Calculated properties

amorphous 1:3:6 indium-gallium-zinc oxide, O atom (bonded to 1 Ga and 2 Zn; 3.44 Å from the defect) at interstitial H (charge -1; as H on metal; nearest metals Zn at 1.7 Å, Ga at 1.7 Å, Zn at 2.5 Å, Zn at 2.9 Å and Zn at 3.1 Å) / HSE06 on r²SCAN geometries (remark: such values missed their lab check; a learned potential made the glass; usually not the lowest form at this charge; the sign means little, as η is near 1) / ¹⁷O C_Q -2.91 MHz
amorphous 3:2:1 indium-gallium-zinc oxide, O atom (bonded to 1 In and 2 Ga; 2.99 Å from the defect) at an O vacancy with two H 2.1 and 4.1 Å away (charge +2; as one H on metal and a hydroxyl; the missing O was bonded to 1 In and 2 Ga; the metals nearest to the vacant site are Ga at 2.4 Å, In at 2.5 Å, Ga at 2.6 Å, In at 3.2 Å and In at 3.3 Å) / DFT (r2SCAN) (remark: such values missed their lab check; a learned potential made the glass) / ¹⁷O C_Q 5.60 MHz / η (EFG) 0.47
amorphous In-Ga-Zn oxide (In:Ga:Zn = 1:4:1), O atom (bonded to 3 Ga; 3.13 Å from the defect) at an O vacancy holding one H (charge -1; as H on metal; the missing O was bonded to 2 Ga and 1 Zn; nearest metals Ga at 1.3 Å, Ga at 1.7 Å, Zn at 2.1 Å, Ga at 3.0 Å and Ga at 3.5 Å) / DFT (r2SCAN) (remark: such values missed their lab check; a learned potential made the glass; metals trap two of the electrons, and in HSE06 such forms are almost never as stable as charge +1) / ¹⁷O C_Q 5.45 MHz / η (EFG) 0.15
amorphous 4:1:1 indium-gallium-zinc oxide, O atom (bonded to 3 In and 1 Zn; 3.87 Å from the defect) at interstitial H (charge -1; as H on metal; nearest metals In at 1.8 Å, In at 2.1 Å, Zn at 3.0 Å, In at 3.1 Å and In at 3.4 Å) / LAK on r²SCAN geometries (remark: such values missed their lab check; a learned potential made the glass; usually not the lowest form at this charge) / ¹⁷O C_Q 2.42 MHz
amorphous In-Ga oxide (In:Ga = 1:5), O atom (bonded to 3 Ga; 2.61 Å from the defect) at an O vacancy with one H 2.8 Å away (charge -1; as H on metal; the missing O was bonded to 3 Ga; the metals nearest to the vacant site are Ga at 1.5 Å, Ga at 1.7 Å, Ga at 2.2 Å, Ga at 3.2 Å and Ga at 3.3 Å) / HSE06 on r²SCAN geometries (remark: such values missed their lab check; a learned potential made the glass; metals trap two of the electrons, and in HSE06 such forms are almost never as stable as charge +1) / ¹⁷O C_Q 6.52 MHz
amorphous ternary oxide containing indium and zinc in a mole ratio of 1 to 1, O atom (bonded to 3 In at 2.05 to 2.21 Å), undefected host, quenched structure no. 7 / r²SCAN with semicore states (remark: such values missed their lab check; a learned potential made the glass) / ¹⁷O C_Q 5.15 MHz
amorphous InGaZnO4 (cooled at 3 K/ps), O atom (bonded to 2 In and 1 Ga at 1.90 to 2.14 Å), defect-free, quenched sample 6 / r²SCAN with semicore states (remark: such values missed their lab check; a learned potential made the glass) / ¹⁷O C_Q 3.72 MHz
amorphous ternary oxide containing gallium and zinc in a mole ratio of 2 to 1, O atom (bonded to 1 Ga and 2 Zn; 3.86 Å from the defect) at an O vacancy holding two H (charge +2; as one H on metal and a hydroxyl; the missing O was bonded to 2 Ga and 1 Zn; nearest metals Ga at 1.8 Å, Ga at 1.9 Å, Zn at 3.2 Å, Ga at 3.4 Å and Ga at 3.5 Å) / DFT (r2SCAN) (remark: such values missed their lab check; a learned potential made the glass) / ¹⁷O C_Q -4.23 MHz / η (EFG) 0.85
amorphous In-Ga-Zn oxide (In:Ga:Zn = 1:3:2), O atom (neighbours Ga at 1.84 Å (which has 4 O), Zn at 1.90 Å (4 O), Zn at 1.91 Å (4 O); 3.25 Å from the defect) at an O vacancy (charge 0; the missing O was bonded to 2 In and 1 Ga; nearest metals In at 1.3 Å, In at 1.8 Å, Ga at 2.9 Å, Zn at 3.3 Å and Zn at 3.5 Å) / HSE06 on r²SCAN geometries (remark: such values missed their lab check; a learned potential made the glass) / ¹⁷O C_Q 3.89 MHz / η (EFG) 0.60
amorphous ternary oxide containing indium and gallium in a mole ratio of 2 to 1, O atom (bonded to 1 In and 3 Ga; 2.74 Å from the defect) at an O vacancy holding one H (charge +1; as H on metal; the missing O was bonded to 1 In and 2 Ga; nearest metals Ga at 1.9 Å, Ga at 2.5 Å, In at 2.6 Å, In at 2.9 Å and Ga at 3.6 Å) / HSE06 on r²SCAN geometries (remark: such values missed their lab check; a learned potential made the glass) / ¹⁷O C_Q 2.04 MHz
amorphous ternary oxide containing indium and gallium in a mole ratio of 3 to 1, O atom (bonded to 2 In and 1 Ga at 1.81 to 2.14 Å), undefected host, quenched structure no. 7 / r²SCAN with semicore states (remark: such values missed their lab check; a learned potential made the glass) / ¹⁷O C_Q 4.51 MHz
amorphous In-Zn oxide (In:Zn = 1:5), O atom (bonded to 4 Zn; 2.96 Å from the defect) at an O vacancy holding two H (charge +2; as one H on metal and a hydroxyl; the missing O was bonded to 4 Zn; nearest metals Zn at 1.7 Å, Zn at 2.0 Å, Zn at 2.2 Å, Zn at 2.6 Å and In at 3.1 Å) / DFT (r2SCAN) (remark: such values missed their lab check; a learned potential made the glass; includes a lasting rearrangement of the glass) / ¹⁷O C_Q -1.43 MHz / η (EFG) 0.76
amorphous 2:3:1 indium-gallium-zinc oxide, O atom (bonded to 2 Ga and 1 Zn; 3.91 Å from the defect) at an O vacancy (charge 0; the missing O was bonded to 2 In, 1 Ga and 1 Zn; nearest metals Zn at 1.6 Å, Ga at 1.7 Å, In at 2.4 Å, In at 2.6 Å and In at 3.5 Å) / LAK on r²SCAN geometries (remark: such values missed their lab check; a learned potential made the glass) / ¹⁷O C_Q 3.81 MHz
amorphous Ga-Zn oxide (Ga:Zn = 1:1), O atom (bonded to 2 Ga and 1 Zn; 3.78 Å from the defect) at interstitial H (charge -1; as a hydroxyl; nearest metals Zn at 2.4 Å, Zn at 2.4 Å, Zn at 2.6 Å, Zn at 2.7 Å and Zn at 3.2 Å) / LAK on r²SCAN geometries (remark: such values missed their lab check; a learned potential made the glass; metals trap two of the electrons; includes a lasting rearrangement of the glass) / ¹⁷O C_Q 5.49 MHz
amorphous ternary oxide containing gallium and zinc in a mole ratio of 1 to 5, O atom (bonded to 4 Zn; 3.15 Å from the defect) at an O vacancy (charge +2; the missing O was bonded to 5 Zn; nearest metals Zn at 2.3 Å, Zn at 2.3 Å, Zn at 2.4 Å, Zn at 2.6 Å and Zn at 2.7 Å) / HSE06 on r²SCAN geometries (remark: such values missed their lab check; a learned potential made the glass; includes a lasting rearrangement of the glass) / ¹⁷O C_Q -2.84 MHz
amorphous ternary oxide containing indium and zinc in a mole ratio of 2 to 1, O atom (bonded to 4 In and 1 Zn at 2.08 to 2.43 Å), undefected host, quenched structure no. 4 / LAK on r²SCAN geometries (remark: such values missed their lab check; a learned potential made the glass; the sign means little, as η is near 1) / ¹⁷O C_Q 1.71 MHz
amorphous 10:1:1 indium-gallium-zinc oxide, O atom (bonded to 3 In and 1 Ga; 3.34 Å from the defect) at interstitial H (charge +1; as a hydroxyl; nearest metals In at 2.7 Å, In at 2.7 Å, In at 2.7 Å, In at 3.2 Å and In at 3.2 Å) / LAK on r²SCAN geometries (remark: such values missed their lab check; a learned potential made the glass; the structure isn't a minimum in HSE06) / ¹⁷O C_Q -2.60 MHz
amorphous 2:1:3 indium-gallium-zinc oxide, O atom (bonded to 1 In, 1 Ga and 1 Zn; 3.96 Å from the defect) at interstitial H (charge +1; as a hydroxyl; nearest metals Zn at 2.4 Å, Zn at 2.5 Å, Zn at 2.6 Å, Ga at 2.9 Å and Zn at 3.2 Å) / LAK on r²SCAN geometries (remark: such values missed their lab check; a learned potential made the glass; includes a lasting rearrangement of the glass) / ¹⁷O C_Q 5.58 MHz
amorphous Ga-Zn oxide (Ga:Zn = 5:1), O atom (bonded to 2 Ga and 1 Zn; 3.08 Å from the defect) at interstitial H (charge -1; as a hydroxyl; nearest metals Ga at 2.3 Å, Ga at 2.4 Å, Ga at 2.6 Å, Ga at 2.7 Å and Zn at 3.1 Å) / LAK on r²SCAN geometries (remark: such values missed their lab check; a learned potential made the glass; metals trap two of the electrons) / ¹⁷O C_Q 4.96 MHz
amorphous 1:2:1 indium-gallium-zinc oxide, O atom (bonded to 2 In and 2 Ga; 2.72 Å from the defect) at an O vacancy (charge 0; the missing O was bonded to 1 In and 2 Ga; nearest metals Ga at 1.6 Å, In at 1.9 Å, Ga at 2.4 Å, Zn at 2.8 Å and In at 3.6 Å) / HSE06 on r²SCAN geometries (remark: such values missed their lab check; a learned potential made the glass) / ¹⁷O C_Q -2.14 MHz
amorphous ternary oxide containing indium and zinc in a mole ratio of 1 to 3, O atom (bonded to 1 In and 3 Zn at 1.98 to 2.20 Å) (the lower in coupling of 2 such), undefected host, quenched structure no. 7 / LAK on r²SCAN geometries (remark: such values missed their lab check; a learned potential made the glass) / ¹⁷O C_Q -1.61 MHz
amorphous ternary oxide containing gallium and zinc in a mole ratio of 1 to 2, O atom (bonded to 1 Ga and 2 Zn at 1.83 to 1.97 Å), undefected host, quenched structure no. 5 / LAK on r²SCAN geometries (remark: such values missed their lab check; a learned potential made the glass; the sign means little, as η is near 1) / ¹⁷O C_Q 3.95 MHz
amorphous ternary oxide containing indium and gallium in a mole ratio of 1 to 1, O atom (bonded to 2 In and 2 Ga; to 1 In and 2 Ga without the defect; 3.91 Å from the defect) at an O vacancy holding one H (charge -1; as H on metal; the missing O was bonded to 1 In and 2 Ga; nearest metals Ga at 2.0 Å, Ga at 2.2 Å, In at 2.3 Å, In at 2.8 Å and In at 3.5 Å) / HSE06 on r²SCAN geometries (remark: such values missed their lab check; a learned potential made the glass; metals trap two of the electrons, and in HSE06 such forms are almost never as stable as charge +1; includes a lasting rearrangement of the glass) / ¹⁷O C_Q 3.37 MHz
amorphous In-Ga-Zn oxide (In:Ga:Zn = 1:1:2), O atom (bonded to 2 Ga and 2 Zn at 1.91 to 2.05 Å), defect-free, quenched sample 7 / LAK on r²SCAN geometries (remark: such values missed their lab check; a learned potential made the glass) / ¹⁷O C_Q -1.11 MHz
amorphous ternary oxide containing indium and zinc in a mole ratio of 1 to 2, O atom (bonded to 1 In and 3 Zn at 1.94 to 2.13 Å), undefected host, quenched structure no. 3 / r²SCAN with semicore states (remark: such values missed their lab check; a learned potential made the glass) / ¹⁷O C_Q -1.29 MHz
amorphous 3:1:1 indium-gallium-zinc oxide, O atom (bonded to 4 In; 3.52 Å from the defect) at interstitial H (charge -1; as H on metal; nearest metals Zn at 1.9 Å, In at 1.9 Å, In at 2.1 Å, In at 3.1 Å and In at 3.2 Å) / LAK on r²SCAN geometries (remark: such values missed their lab check; a learned potential made the glass; usually not the lowest form at this charge; includes a lasting rearrangement of the glass) / ¹⁷O C_Q 2.32 MHz
amorphous ternary oxide containing indium and gallium in a mole ratio of 1 to 2, O atom (bonded to 1 In and 2 Ga; 2.81 Å from the defect) at interstitial H (charge -1; as a hydroxyl; nearest metals In at 2.5 Å, In at 2.5 Å, Ga at 2.5 Å, Ga at 2.6 Å and In at 2.6 Å) / HSE06 on r²SCAN geometries (remark: such values missed their lab check; a learned potential made the glass; metals trap two of the electrons, and in HSE06 such forms are almost never as stable as charge +1) / ¹⁷O C_Q 4.80 MHz
amorphous In2O3, O atom (neighbours In at 2.06 Å (which has 5 O), In at 2.08 Å (5 O), In at 2.08 Å (5 O); 2.52 Å from the defect) at an O vacancy (charge +2; the missing O was bonded to 4 In; nearest metals In at 2.4 Å, In at 2.4 Å, In at 2.4 Å, In at 2.5 Å and In at 3.1 Å) / DFT (r2SCAN) (remark: such values missed their lab check; a learned potential made the glass) / ¹⁷O C_Q 4.04 MHz / η (EFG) 0.47